{"compound": "gas-phase formation of Sc(SiCl3)Cl2 and SiCl4 from ScCl3 and Si2Cl6 by silylation", "method": "ωB97X-D3(BJ)", "Sc-Cl distance (reacting bond in the first reactant) [Å]": 2.27, "Sc-Cl Mayer bond order (reacting bond in the first reactant)": 1.09, "Hirshfeld charge on the Sc in the first reactant [e]": 0.70, "Si-Si distance (reacting bond in the second reactant) [Å]": 2.31, "Si-Si Mayer bond order (reacting bond in the second reactant)": 0.90, "Hirshfeld charge on the Si at the reaction site in the second reactant [e]": 0.24}
{"compound": "gas-phase ligand exchange ScCp2Cl + Si2H6 → ScHCp2 + SiH3SiH2Cl", "method": "ωB97X-D3(BJ)", "Sc-Cl distance (reacting bond in the first reactant) [Å]": 2.37, "Sc-Cl Mayer bond order (reacting bond in the first reactant)": 1.00, "Hirshfeld charge on the Sc in the first reactant [e]": 0.44, "Si-H distance (reacting bond in the second reactant) [Å]": 1.49, "Si-H Mayer bond order (reacting bond in the second reactant)": 0.95, "Hirshfeld charge on the Si at the reaction site in the second reactant [e]": 0.2}